We ran DFT-PBE on tetragonal Nb1 O6 Pb2 Ti1 [P4/mmm] and found that its unit cell dimension a is 4.030 Å, its lattice parameter c is 8.057 Å, its density ρ is 8.262 g/cm³, its mean nearest-neighbour (NN) spacing is 2.157 Å, its minimum first-shell distance around Ti is 2.002 Å and its maximum first-shell bond length around titanium is 2.015 Å. We ran DFT-PBE on orthorhombic Ge1 Ni2 Si1 [Pmm2] (+0.8% uniaxial strain along [100]) and found that its unit cell dimension a is 3.164 Å, its unit-cell edge length b is 3.311 Å, its lattice parameter c is 4.800 Å, its density ρ is 7.203 g/cm³, its mean nearest-neighbour (NN) spacing is 2.367 Å and its minimum first-shell distance around Si is 2.335 Å. When monoclinic Cl8 Hf1 Ti1 [P2] is calculated with PBE+D3(BJ), the unit cell dimension a is 6.062 Å, the unit-cell edge length b is 7.342 Å, the lattice parameter c is 6.233 Å, the density ρ is 3.208 g/cm³, the mean nearest-neighbour (NN) spacing is 2.320 Å and the lattice angle β of the conventional cell is 107.9 °. When rhombohedral Cd4 Se1 Te3 [R3m] (at 6 GPa) is calculated with DFT-PBE, the unit cell dimension a is 4.433 Å, the lattice parameter c is 43.36 Å, the density ρ is 6.153 g/cm³, the mean nearest-neighbour (NN) spacing is 2.692 Å, the minimum first-shell distance around Te is 2.742 Å and the maximum first-shell bond length around tellurium is 2.766 Å. We ran DFT-PBE on Bi [Im-3m] and found that its unit cell dimension a is 3.982 Å, its density ρ is 10.99 g/cm³ and its mean nearest-neighbour (NN) spacing is 3.449 Å. In experiments on Bi (α, R-3m), the density is 9790 kg/m³ (293 K). We ran DFT-PBEsol on trigonal Ga2 Ge2 Li1 Mg1 [P3m1] and found that its unit cell dimension a is 4.386 Å, its lattice parameter c is 6.547 Å, its density ρ is 4.810 g/cm³, its mean nearest-neighbour (NN) spacing is 2.687 Å, its minimum first-shell distance around Li is 2.842 Å and its maximum first-shell bond length around lithium is 3.302 Å. We ran r²SCAN+D3(BJ) on trigonal Ga1 In1 Se2 [P3m1] and found that its unit cell dimension a is 3.880 Å, its lattice parameter c is 33.12 Å, its density ρ is 5.268 g/cm³, its mean nearest-neighbour (NN) spacing is 2.547 Å, its minimum first-shell distance around Se is 2.494 Å and its maximum first-shell bond length around selenium is 2.613 Å. We ran DFT-PBEsol on LaYO3 [P3m1] (at 7.5 GPa) and found that its unit cell dimension a is 3.742 Å, its lattice parameter c is 5.722 Å, its density ρ is 6.601 g/cm³, its mean nearest-neighbour (NN) spacing is 2.279 Å, its minimum first-shell distance around Y is 2.174 Å and its maximum first-shell bond length around yttrium is 2.207 Å. When monoclinic Hf1 O4 Zr1 [Pc] (+1.6% uniaxial strain along [010]) is calculated with DFT-PBEsol, the unit cell dimension a is 5.006 Å, the unit-cell edge length b is 5.321 Å, the lattice parameter c is 5.037 Å, the density ρ is 8.259 g/cm³, the mean nearest-neighbour (NN) spacing is 2.063 Å and the minimum first-shell distance around Hf is 2.039 Å. We ran PBE+U on orthorhombic Al1 Mg1 Mn1 O4 [Imma] and found that its unit cell dimension a is 5.737 Å, its unit-cell edge length b is 5.815 Å and its lattice parameter c is 8.769 Å. We ran rev-vdW-DF2 on tetragonal Ge1 Mg1 O6 Sn4 [P4mm] (at 1.5 GPa) and found that its unit cell dimension a is 3.832 Å, its lattice parameter c is 13.13 Å, its density ρ is 5.751 g/cm³, its mean nearest-neighbour (NN) spacing is 2.142 Å, its minimum first-shell distance around O is 1.972 Å and its maximum first-shell bond length around oxygen is 2.254 Å. We ran PBE+U on orthorhombic Cs1 F7 Rb1 V1 [Pmmn] and found that its unit cell dimension a is 5.938 Å, its unit-cell edge length b is 6.113 Å and its lattice parameter c is 10.80 Å.